DFT results

| Crystal | Symmetry | Case | Method | Remark | Result |
|---|---|---|---|---|---|
| HfZrO4 | P-1 | interstitial Al, an ordered alloy | DD-RSH-CAM | a lower state may be missing; a further charge may be stable; this method missed its lab check | most positive stable charge 3 e; lowest stable net charge -1 e |
| In4AsP3 | P-43m | I on P's site, an ordered alloy | r2SCAN+rVV10 with HSE06 band edges | a further charge may be stable | most positive stable charge 2 e; lowest stable net charge 0.00 e |
| magnesium aluminum oxide spinel | - | P_O | DD-RSH-CAM | a further charge may be stable; this method missed its lab check | most positive stable charge 3 e; lowest stable net charge -1 e |
| cubic Sc2O3 | Ia-3 | interstitial Ru | r2SCAN with HSE06 band edges | a lower state may be missing; a further charge may be stable | most positive stable charge 3 e; lowest stable net charge 0.00 e |
| luzonite Ga0.75Al0.25As | #215 | P_i, alloy with ordered site occupancies | DD-RSH-CAM | a lower state may be missing; this method missed its lab check | most positive stable charge 1 e; lowest stable net charge -1 e |
| cubic ordered Ga0.875Al0.125As | #216 | Be_Al, alloy with ordered site occupancies | DD-RSH-CAM | this method missed its lab check | most positive stable charge 0.00 e; lowest stable net charge -1 e |
| tetragonal perovskite BTO | - | Pt_Ba | HSE | the perfect host is probably unstable at 0 K; a further charge may be stable | most positive stable charge 6 e; lowest stable net charge 0.00 e |
| cubic ordered In0.25Al0.75P | #215 | Ca_Al, alloy with ordered site occupancies | r2SCAN with HSE06 band edges | a further charge may be stable; this method missed its lab check | most positive stable charge 0.00 e; lowest stable net charge -1 e |
| monoclinic zirconium dioxide | - | Er_Zr | HSE | not checked against measurements | most positive stable charge 2 e; lowest stable net charge -1 e |
| orthorhombic Sb2Se3 | Pnma | N on Se's site, on the 4c site with 3 Sb neighbours at a mean 2.87 Å | r2SCAN+rVV10 with HSE06 band edges | a charge may not be stable; a further charge may be stable; this method missed its lab check | most positive stable charge 4 e |
| cubic ordered Ga0.75Al0.25P | #215 | Rh_Al, alloy with ordered site occupancies | DD-RSH-CAM | a charge may not be stable; a further charge may be stable | most positive stable charge 2 e; lowest stable net charge -2 e |
| sphalerite zinc telluride | - | Bi_Te | r2SCAN+rVV10 with HSE06 band edges | this method missed its lab check | most positive stable charge 1 e; lowest stable net charge -1 e |
| B-niobium(V) oxide | - | Ba_Nb | r2SCAN with HSE06 band edges | - | most positive stable charge 3 e; lowest stable net charge -3 e |
| YAG (yttrium aluminum garnet) | #230 | Li_i | HSE | a lower state may be missing; a further charge may be stable; this method missed its lab check | most positive stable charge 1 e; lowest stable net charge 0.00 e |
| tetragonal ordered Mg0.5Zn0.5Se | #115 | Sb_Zn, alloy with ordered site occupancies | DD-RSH-CAM | - | most positive stable charge 3 e; lowest stable net charge -1 e |
| stibnite Sb2S3 | Pnma | Te on S's site, on the 4c site with 3 Sb neighbours at a mean 2.63 Å | r2SCAN+rVV10 with HSE06 band edges | a lower state may be missing; a further charge may be stable | most positive stable charge 2 e |
| Aurivillius-phase SrBi2Ta2O9 | Cmc21 | Pt on Ta's site | r2SCAN with HSE06 band edges | a charge may not be stable; the carriers may be the host's own; a further charge may be stable | most positive stable charge 5 e |
| zinc-blende ZnS | #216 | Cu_Zn | HSE | a further charge may be stable; this method missed its lab check | most positive stable charge 0.00 e; lowest stable net charge -1 e |
| galena (lead(II) sulfide) | #225 | Mo_i | DD-RSH-CAM | a lower state may be missing; a charge may not be stable; a further charge may be stable; this method missed its lab check | most positive stable charge 4 e |
| B20 ruthenium monosilicide | - | Au_i | HSE | a lower state may be missing; a charge may not be stable; a further charge may be stable; this method missed its lab check | most positive stable charge 1 e |
| cubic AlSb (aluminum antimonide) | #216 | substitutional vanadium on the Al site | HSE | this method missed its lab check | most positive stable charge 0.00 e; lowest stable net charge -1 e |
| zircon-type ZrSiO4 | - | P_i | HSE | a lower state may be missing; the guest may have taken a host atom's site; this method missed its lab check | most positive stable charge 5 e |
| rhombohedral ordered PbZr0.5Ti0.5O3 | #160 | Pt_Pb, at the 3a Wyckoff position with 9 O nearest neighbours, average distance 2.77 Å | r2SCAN with HSE06 band edges | a further charge may be stable | most positive stable charge 4 e; lowest stable net charge 0.00 e |
| cubic ordered Mg0.25Zn0.75Se | #215 | Y_Zn, alloy with ordered site occupancies | HSE | this method missed its lab check | most positive stable charge 1 e; lowest stable net charge 0.00 e |